When a surface Si atom (bonded to 3 N, and to O of the adsorbate; 1.7 Å below the adsorbate-free surface's top heavy atom) beside reacted O2 (split into O (on Si) and H2NO (with NH2 from the slab, with no bond to the surface)) on β-Si3N4(10-10) with 4.5 NH2 and 4.5 NH per nm² (coverage 0.76 per nm²) is calculated with PBEsol ΔSCF on r²SCAN+rVV10 geometries (remark: its lab check passed, but had no case like this; other products may be lower), the Si 2p3/2 BE (vs. E_vac of the adsorbate-free surface, one-point calibration to experiment) is 105.16 eV and the Si 2p3/2 relative binding energy (substrate line set to zero) is -0.29 eV. When the product complex (PC) for TaHF4 + H2 → TaH2F3 + HF (protolysis, gas phase) (multiplicity: singlet) is calculated with ωB97X-D3(BJ), the Ta-F internuclear distance for the bond broken in going from reactants to products is 2.47 Å, the Ta-F Mayer bond order (bond broken by the reaction) is 0.19, the interatomic distance for the H–H bond that undergoes cleavage is 2.06 Å, the Mayer bond order of the H-H bond cleaved in the reaction is 0.00, the separation of the tantalum and hydrogen atoms between which the reaction forms a bond is 1.77 Å and the Mayer bond order (MBO) of the Ta–H bond created during the reaction is 0.95. We ran PBEsol on HSE06 geometries on aluminum-site gold in sapphire (Al2O3) (charge 0, spin 1, about C3 symmetry, nucleus: Au with 6 O at 2.06 to 2.16 Å, part of the defect and with the most spin) and found that its net spin within the atom's Voronoi cell is 0.889 electrons. When an ordered monolayer of the thiol C11H24S (R-SH → RS* + H*, R = undecyl, H* on a surface anion) on bare AlN(10-10) (3.24 molecules per nm², 1 per cell) is calculated with rev-vdW-DF2 (remark: not checked against measurements), the energy of reaction per attached molecule starting from the unfunctionalised substrate and the gas (negative if downhill) is -3.87 eV and the monolayer formation energy per unit area from the uncoated surface and the gas (negative if favourable) is -12.5 eV/nm². We ran DD-r²SCAN on zirconium-site gallium adjacent to zirconium-site tantalum in m-ZrO2 (most stable geometry for each charge state) (remark: its two charges lie on unlike sites or axes; not checked against measurements) and found that its trap level Et − Ev (0/1-) is 5.23 eV, its rate of change with pressure of ET − EV for the (0/-1) level is 22 meV/GPa and its d(EC − ET)/dp, 0/-1 level is -20 meV/GPa. When the reaction Zr(CH3COO)3* + CH3COOH(g) → Zr(CH3COO)4* + H* (on O) at a top Zr atom (originally bonded to 6 O) on pristine monoclinic ZrO2(-111) (cell area 1.33 nm²) is calculated with rev-vdW-DF2//r²SCAN+rVV10 (remark: not checked against measurements; a state may be metastable), the ΔE_rxn for the ligand-uptake step is -0.26 eV. We ran ωB97M-V//ωB97X-D3(BJ) on gaseous RuH(acac)2 (acac: acetylacetonate) and found that its ground-state spin multiplicity (2S+1) is 2. We ran r²SCAN on an O atom (bonded to 2 Ga and 1 Zn at 1.89 to 1.90 Å) in amorphous Ga-Zn oxide (Ga:Zn = 2:1) (defect-free, quenched sample 8) (remark: such values missed their lab check; a learned potential made the glass) and found that its ¹⁷O NMR quadrupolar coupling parameter C_Q is 5.57 MHz and its electric-field-gradient (EFG) asymmetry η is 0.36. We ran r²SCAN+rVV10 on a gain peak (mostly the antisymmetric C-H stretch of CH3 bonded to N; the higher in wavenumber of 2 such) in the infrared difference spectrum (after less before, reacting groups only, field normal to the surface, 20 cm-1 line width) of the step Ti(NMe2)4 → Ti(NMe2)3* + NMe2* on Ru(0001) with no preadsorbed species (simulation cell of 1.0 nm²) (remark: such values missed their lab check in r2SCAN+rVV10; the product may have lower forms) and found that its harmonic frequency is 3035 1/cm. When polar Pca2₁ Hf0.5Zr0.5O2 containing Tm on 6.25% of cation sites together with compensating O-site vacancies on 1.56% of O sites (zero stress, single Hf15Zr15Tm2O63 SQS, homogeneous polarization switching via Pbcm, O ions crossing the cation planes) is calculated with HSE06 on r²SCAN+rVV10 geometries (remark: not checked against measurements), the transition-state energy for polarization switching, relative to the initial polar state is 178.7 meV per formula unit. When the aqueous cleavage of the Ga-As bond of GaCl2(H2O)-AsH2 (a cluster model of GaAs) by water (3 further explicit waters, in pure water, hydrolysis) is calculated with ωB97M-V/SMD//B3LYP-D4 (remark: this method missed its lab check; in ωB97M-V/SMD it lies below a neighboring minimum, so is no barrier from that side; includes the metal's uptake of water; the metal may hold too few waters), the ΔG of TS2 vs. separated reactants (Ga–As cleavage, 25 °C) is 28.0 kJ/mol. We ran optB88-vdW//rev-vdW-DF2 on N2H4* decomposition to 2 NH2* on the (321) surface of molybdenum already carrying 2.4 cyclopentadienyl (Cp) groups per square nanometer (A = 1.67 nm²) (remark: the same calculation in rev-vdW-DF2 missed its lab check on clean surfaces' barriers; the layer has a lower arrangement that the search missed; the clean surface's cell may differ in width) and found that its transition-state destabilisation relative to the clean surface, both energies referenced to the gas (positive = less stable) is 0.48 eV.